Calculated properties

luzonite Ga3AlAs4 (space group P-43m), Au on Ga's site, an ordered alloy
functional: r²SCAN
remark: this charge state isn't settled
Q_Bader(Au), q = 0: -0.23 e

hafnium zirconium oxide (HfZrO4) (space group P-1), Au interstitial (Au_i), chemically ordered alloy
functional: r²SCAN
Q_Bader(Au), q = +3: 1.04 e
Q_Bader(Au), q = +1: 0.32 e
Q_Bader(Au), q = -1: -0.51 e

hexagonal La2O3 (space group P-3m1), Au atom occupying a La lattice site (Au_La)
functional: r²SCAN
Q_Bader(Au), q = +4: 1.62 e
Q_Bader(Au), q = +3: 1.11 e
Q_Bader(Au), q = +2: 1.10 e
Q_Bader(Au), q = 0: 1.07 e
Q_Bader(Au), q = -2: 0.31 e
Q_Bader(Au), q = -4: -0.70 e

In3AlAs4 (space group P-43m), Au on Al's site, an ordered alloy
functional: r2SCAN+rVV10
Q_Bader(Au), q = -1: -0.23 e
Q_Bader(Au), q = -2: -0.28 e

MgZn7Se8 (space group F-43m), Au on Mg's site, an ordered alloy
functional: r²SCAN
Q_Bader(Au), q = +1: 0.14 e
Q_Bader(Au), q = -1: -0.01 e